When interstitial H near the interface of nitrided SiO2 on the polar faces of 4H-SiC (1.1 Å into the amorphous SiO2 from interface 1, the Si face, (0001), of 4H-SiC against nitrided SiO2, bonded to 1 C at charge +2, bonded to 1 Si at charge -1) is calculated with TASK (remark: one site in one model; the same calculation in HSE06 missed its lab check), the Fermi level above the 4H-SiC VBM at which charge states +1 and 0 have equal formation energy is 1.57 eV and the Fermi level above the 4H-SiC VBM at which charge states 0 and -1 have equal formation energy is 1.55 eV.